Simulation summary

Crystal & Symmetry & Case & Method & Result & experimental value \\
\hline
ordered Si$_{0.5}$Ge$_{0.5}$ & #51 & +2% equibiaxial strain in (010) & DFT-PBEsol & a 4.005 Å; b-axis length 3.897 Å; c lattice constant 5.664 Å; crystal density 3.783 g/cm³; average distance from each atom to its closest neighbor 2.413 Å; shortest Si–neighbor distance in the first coordination shell 2.406 Å & - \\
LaFe$_4$B$_4$ & #86 & - & DFT-PBE & a 7.107 Å; c lattice constant 3.805 Å & - \\
ordered Sn$_{0.5}$Ge$_{0.25}$Si$_{0.25}$ & #12 & - & DFT-PBE & a 14.20 Å; b-axis length 4.307 Å; c lattice constant 7.581 Å; crystal density 4.915 g/cm³; average distance from each atom to its closest neighbor 2.552 Å; β angle of the conventional unit cell 99.80 ° & - \\
α-molybdenum disilicide & - & -0.8% uniaxial deformation along [110] & DFT-PBE & a 3.206 Å; c lattice constant 7.884 Å; crystal density 6.235 g/cm³; average distance from each atom to its closest neighbor 2.603 Å; shortest Si–neighbor distance in the first coordination shell 2.602 Å; maximum first-shell Si–neighbour separation r$_{max}$ 2.642 Å & unstrained MoSi2 (C11b, I4/mmm): a = 3.19, c = 7.83 Å; unstrained MoSi2 (I4/mmm): density = 6.2 g/cm³ (ceramic, true density) \\
SnF$_4$ (tin(IV) fluoride) & #139 & +0.8% equibiaxial strain in (001) & r2SCAN+D3(BJ) & a 4.105 Å; crystal density 4.986 g/cm³; average distance from each atom to its closest neighbor 1.959 Å; maximum first-shell F–neighbour separation r$_{max}$ 2.052 Å; out-of-plane strain normal to (001) -0.064 % & unstrained SnF4 (tetragonal, I4/mmm): a = 4.05, c = 7.93 Å, density = 4.78 g/cm³ (298 K) \\
NbMo3S8 & P-6m2 & - & PBE+D3(BJ) & a 3.185 Å; c lattice constant 23.98 Å; crystal density 5.021 g/cm³; average distance from each atom to its closest neighbor 2.415 Å; shortest S–neighbor distance in the first coordination shell 2.406 Å; maximum first-shell S–neighbour separation r$_{max}$ 2.442 Å & - \\
SrIn$_2$SbP & #186 & +1% uniaxial deformation along [0001] & DFT-PBE & a 4.376 Å; c lattice constant 18.80 Å; crystal density 5.006 g/cm³; average distance from each atom to its closest neighbor 2.868 Å; shortest Sb–neighbor distance in the first coordination shell 2.847 Å; maximum first-shell Sb–neighbour separation r$_{max}$ 2.847 Å & - \\
B2 cobalt aluminide & #221 & P = 3 GPa & DFT-PBEsol & a 2.808 Å; crystal density 6.440 g/cm³; average distance from each atom to its closest neighbor 2.432 Å; shortest Al–neighbor distance in the first coordination shell 2.432 Å; maximum first-shell Al–neighbour separation r$_{max}$ 2.432 Å; volume strain ε$_V$ -1.487 % & CoAl (CsCl type, Pm-3m) at ambient pressure: a = 2.85 Å; CoAl (cubic, Pm-3m) at ambient pressure: density = 6.04 g/cm³ (theoretical density) \\